DFT results

r2SCAN+rVV10 predicts that C12H14N2O6P2Zn [No. 2] has a stiffness coefficient c11 of 44.0 GPa, a stiffness coefficient c12 of 15.4 GPa, a stiffness coefficient c13 of 15.5 GPa, a stiffness coefficient c22 of 51.0 GPa, a stiffness coefficient c23 of 19.7 GPa and a stiffness coefficient c33 of 28.4 GPa.